Calculated properties

| Compound | Case | Method | avg. screening shift (O 1s) [eV] |
|---|---|---|---|
| hexagonal Pm2O3 | element: O | DFT-r2SCAN | 1.34 |